Simulation summary

crystal	system	method	remark	transition level above valence band of orthorhombic Hf0.5Zr0.5O2 (+2/+1) [eV]	transition level below conduction band of orthorhombic Hf0.5Zr0.5O2 (+2/+1) [eV]	transition level above valence band of amorphous SiO2 (+2/+1) [eV]	transition level below conduction band of amorphous SiO2 (+2/+1) [eV]
single oxygen vacancy near the interface between (100)-oriented orthorhombic Hf$_{0.5}$Zr$_{0.5}$O$_{2}$ and the amorphous SiO$_{2}$ beneath it	distance to interface 1 = 4.4 Å, in a-SiO$_{2}$, Si coordination number 2	HSE06	one site in one model; a metastable level; not converged with the cell's size; this method missed its lab check	4.20	1.36	4.67	2.81